Simulation summary

Q: What does HSE06 give for self-trapped holes (a peroxide at charge +2) in amorphous In-Ga-Zn oxide (In:Ga:Zn = 1:1:4) (on atoms within a few Å of an O site at the top of the valence band, originally bonded to Zn at 1.93 Å, Zn at 1.98 Å, Zn at 2.00 Å, Zn at 2.04 Å, Fermi level at the conduction band minimum, against the perfect film) (remark: a learned potential made the glass; not checked against measurements, and a related check on crystals missed; one site in one model)?
A: The E_form, charge state +2 is 3.54 eV.

Task: estimate the r²SCAN+rVV10//rev-vdW-DF2 result for the NH/Pt(111) adsorption system (remark: the same calculation in rev-vdW-DF2 missed its lab check).
Answer: E_form using NH3 gas and H2 gas as references 0.06 eV

Task: estimate the optB88-vdW//rev-vdW-DF2 result for SiH2Cl adsorbed on Si-terminated NbSi2(10-12) precovered with 5.2 I per nm² (slab cell with a surface area of 1.53 nm²) (remark: the same calculation in rev-vdW-DF2 missed its lab check on clean surfaces).
Answer: E_form (ref. SiH4(g), HCl(g), H2(g)) -1.49 eV and adsorption energy penalty vs. the clean surface (positive = weaker binding) 0.11 eV

Q: What does optB88-vdW//rev-vdW-DF2 give for Ti(N(CH3)2)2(NH3)Cl adsorbed on N/Ti-terminated TiN(100) (remark: the same calculation in rev-vdW-DF2 missed its lab check)?
A: The energy of formation from Ti(s), CH4(g), NH3(g), HCl(g) and H2(g) is -2.05 eV.

Q: What does rev-vdW-DF2 give for SiHOCH3 adsorbed on Si-terminated ZrSi2(021) (axes c < a < b) (remark: this method missed its lab check)?
A: The reaction energy of formation from gaseous CH4, H2O, SiH4 and H2 is -0.47 eV.

Task: estimate the optB88-vdW//rev-vdW-DF2 result for SiBrCH3 adsorbed on Si-terminated tetragonal MoSi2(112) (remark: the same calculation in rev-vdW-DF2 missed its lab check).
Answer: reaction energy of formation from gaseous CH4, SiH4, HBr and H2 -1.42 eV

Q: What does HSE06 (relaxed in HSE06) give for F on O's site in amorphous Ga-Zn oxide (Ga:Zn = 2:1) (at an O site originally bonded to Ga at 1.83 Å, Ga at 1.94 Å, Zn at 2.09 Å, Fermi level at the conduction band minimum, against ½F2 and ½O2) (remark: a learned potential made the glass; not checked against measurements; one site in one model)?
A: The E_form, charge state +1 is -0.31 eV and the E_form, charge state -1 is 0.68 eV.

Task: estimate the optB88-vdW//rev-vdW-DF2 result for CH3C adsorbed on Mo(110) (remark: the same calculation in rev-vdW-DF2 missed its lab check).
Answer: E_form using CH4 gas and H2 gas as references 0.74 eV

Q: What does r²SCAN+rVV10//rev-vdW-DF2 give for Ta(HN(CH3)2)(N(CH3)2)4(NH) adsorbed on N-terminated ε-TaN(10-11) (remark: the same calculation in rev-vdW-DF2 missed its lab check)?
A: The energy of formation from Ta(s), CH4(g), NH3(g) and H2(g) is 5.68 eV.

Q: What does DD-PBE0 give for N on O's site in amorphous In-Zn oxide (In:Zn = 1:1) (at an O site originally bonded to Zn at 1.92 Å, Zn at 1.96 Å, Zn at 2.04 Å, In at 2.21 Å, Fermi level at the conduction band minimum, against ½N2 and ½O2) (remark: a learned potential made the glass; not checked against measurements, and a related check on crystals missed; a single hole may be bound too weakly; one site in one model)?
A: The E_form, charge state 0 is 4.72 eV.

Task: estimate the HISS result for interstitial H near the a-HfO2/a-SiO2 interface (depth of 0.8 Å in amorphous SiO2 from interface 1, 1 O neighbor(s) in charge state +1, 1 Hf neighbor(s) in charge state -1, E_F = E_VBM of a-HfO2, referenced to molecular H2) (remark: one site in one model; the H stays a proton, with its electrons on the stack's own atoms; not converged with the cell's size; not checked against measurements).
Answer: E_form(q = 0) 1.99 eV

Q: What does RPBE//rev-vdW-DF2 give for CH3CH2CH2C adsorbed on Al-terminated RuAl(100) (remark: the same calculation in rev-vdW-DF2 missed its lab check)?
A: The E_form using CH4 gas and H2 gas as references is 4.90 eV.

Q: What does HISS give for an interface-adjacent O vacancy in the SiO2/4H-SiC(11-20) heterostructure (3.9 Å into the amorphous SiO2 from interface 1, at a site bonded to 2 Si, Fermi level at the VBM of 4H-SiC, against O2 molecules) (remark: one site in one model; not checked against measurements)?
A: The E_form(q = +1) is 7.05 eV and the E_form(q = 0) is 5.92 eV.

Q: What does optB88-vdW//rev-vdW-DF2 give for CH2C(CH2)NH2 adsorbed on Si-terminated NiSi2(111) (remark: the same calculation in rev-vdW-DF2 missed its lab check)?
A: The E_form (ref. CH4(g), NH3(g), H2(g)) is 2.08 eV.

Task: estimate the rev-vdW-DF2 result for the CHCCH/W(110) adsorption system (remark: this method missed its lab check).
Answer: E_form using CH4 gas and H2 gas as references 1.76 eV

Q: What does HISS give for N on O's site in amorphous Ga-Zn oxide (Ga:Zn = 5:1) (at an O site originally bonded to Ga at 1.90 Å, Ga at 1.92 Å, Zn at 2.01 Å, Zn at 2.12 Å, Fermi level at the conduction band minimum, against ½N2 and ½O2) (remark: a learned potential made the glass; not checked against measurements, and a related check on crystals missed; one site in one model)?
A: The E_form, charge state +1 is 6.77 eV and the E_form, charge state -1 is 2.86 eV.

Task: estimate the r2SCAN result for an H2O impurity (one molecule, intact or as two OH) in amorphous 4:1:1 In-Ga-Zn oxide (at a site beside a void where it rests at charge 0 as two hydroxyls, with O bonded to Ga at 2.04 Å, In at 2.34 Å, In at 2.38 Å, and O bonded to In at 2.21 Å, In at 2.24 Å, In at 2.28 Å, Fermi level at the conduction band minimum, against water vapour) (remark: a learned potential made the glass; not checked against measurements, and a related check on crystals missed; without dispersion; one site in one model).
Answer: E_form, charge state 0 -1.49 eV

Task: estimate the r2SCAN result for interstitial O2 in a-InGaZnO4 (void-edge site that at charge 0 holds triplet O2 bound end-on to In, O–In = 2.63 Å, distal O not bonded to a metal, Fermi energy at the conduction band bottom, O2 gas as reference) (remark: a learned potential made the glass; not checked against measurements, and a related check on crystals missed; without dispersion; one site in one model).
Answer: E_form, charge state 0 0.21 eV, E_form, charge state -1 0.18 eV and E_form, charge state -2 -0.14 eV

Q: What does DD-PBE0 give for an O vacancy in amorphous In-Ga-Zn oxide (In:Ga:Zn = 1:1:2) (mean over sites, Fermi level at the conduction band minimum, against ½O2) (remark: a learned potential made the glass; not checked against measurements; some of its traps are shallow in r2SCAN, and may ionise in a larger cell)?
A: The E_form, charge state 0 is 3.56 eV.

Q: What does HISS give for oxygen vacancy near the a-HfO2/a-In3GaZn2O8 interface (in a-In3GaZn2O8 3.9 Å from interface 2, at a site bound to 4 In, Fermi energy at the a-In3GaZn2O8 valence-band edge, against the isolated O2 molecule) (remark: one site in one model; not checked against measurements)?
A: The E_form(q = +1) is 2.36 eV and the E_form(q = 0) is 4.09 eV.

Q: What does rev-vdW-DF2 give for CH3N adsorbed on Ni/Si-terminated NiSi(111) (remark: this method missed its lab check)?
A: The E_form (ref. CH4(g), NH3(g), H2(g)) is 0.11 eV.

Q: What does HSE06 give for O2 as a molecular interstitial in an amorphous oxide with cation composition Ga:Zn = 1:5 (void-adjacent site, q = 0 geometry: triplet O2, no metal bond on one O, d(O–Zn) = 2.38 Å for the other, E_F = E_CBM, referenced to gas-phase O2) (remark: a learned potential made the glass; not checked against measurements, and a related check on crystals missed; without dispersion; one site in one model; includes a lasting rearrangement of the glass)?
A: The E_form, charge state -2 is -1.36 eV.

Task: estimate the HISS result for an N vacancy near the interface of Si3N4 on the polar faces of Al0.25Ga0.75N (2.3 Å into the amorphous Si3N4 from interface 2, the N face, (000-1), of Al0.25Ga0.75N against Si3N4, at a site bonded to 3 Si, Fermi level at the VBM of Al0.25Ga0.75N, against N2 molecules) (remark: one site in one model; includes a wider rearrangement of the stack; not converged with the cell's size; not checked against measurements).
Answer: E_form(q = +3) -7.82 eV

Q: What does HSE06 give for one H substituting for O in amorphous In-Ga-Zn oxide (In:Ga:Zn = 1:3:2) (mean over 3 sites with 3 Ga around the site, Fermi level at the conduction band minimum, against ½O2 and ½H2) (remark: a learned potential made the glass; not checked against measurements; some of its traps are shallow in r2SCAN, and may ionise in a larger cell)?
A: The E_form, charge state -1 is 4.65 eV.